Simulation summary

According to PBEsol (partly with r²SCAN force constants) + T-matrix, the point defect W_Zn in IGZO (space group R3m, no. 160) (ordered model, charge +4) (remark: not checked against measurements; the defect's scattering is probably a little low; a charged defect's resonance can depend on the cell's size; the real, disordered material conducts heat much less well) has a minimum resonant phonon-scattering frequency, sharp or broad, from the phase shifts δ(ω) of 2.2 THz.
According to r²SCAN + T-matrix, Fe on Si's site in 3C-SiC (space group F-43m) (charge +1, 1 unpaired electron) (remark: not checked against measurements; the defect's scattering is probably a little low; a charged defect's resonance can depend on the cell's size; leaves out scattering by the defect's spin or reorientation) has a minimum resonant phonon-scattering frequency, sharp or broad, from the phase shifts δ(ω) of 6.5 THz.